Simulation summary

B19 PdTi, +2.25% shear strain between [001] and [100] by SevenNet-l3i5 (machine-learned potential) (remark: without LO-TO splitting) -> ω_max(Γ) 197 cm⁻¹
ordered Y3MgAl0.5In1.5 (space group I4mm, tetragonal) by LDA -> computed energy gap 0.00 eV
NiAu5 (space group Cmmm) by r²SCAN -> wavenumber of the lowest-lying optical phonon at the Brillouin zone centre (negative if imaginary) 65.15 cm⁻¹
ZrSnSe4 (space group C2/m), on the lattice of ZrTiSe4 by r2SCAN+rVV10 -> electronic DOS in a window of about ±0.2 eV centered on the Fermi energy 0.163 states/eV per atom
BrCl3CsMgRb (space group I4mm, tetragonal), +3% biaxial strain in the (001) plane, other dimensions held by PET-OMAD-S (machine-learned potential) -> E(ε) − E(0) 7.945 meV atom⁻¹, ⟨σ∥⟩ (tension positive) 1.269 GPa
magnesium zinc oxide Mg4Zn3O7 (space group I4/mmm, tetragonal) by rigid-ion Morse (force field) -> bulk modulus B0 176 GPa
Zr-Pd-Ag-Sn compound ZrPdAgSn (space group F-43m, cubic) by PBEsol -> average volume per atom 18.2 Å^3/atom
cubic BaO3Zr by WC -> maximum zone-centre phonon frequency ω_max of the modelled cell 801.1 cm⁻¹
AuCs5O2S (space group P4/mmm, tetragonal) by PBEsol -> enthalpy of formation -1.04 eV atom⁻¹
CsLiO4Se (space group F-43m, cubic) by LAK -> average volume per atom 19.2 Å^3/atom
Sc-Cu-Ru compound Sc4CuRu3 (space group Im-3m, cubic) by PET-OMAD-S (machine-learned potential) -> average volume per atom 16.0 Å^3/atom
La-Au-Cd compound LaAu2Cd2 (space group Fmmm, orthorhombic) by WC -> computed energy gap 0.00 eV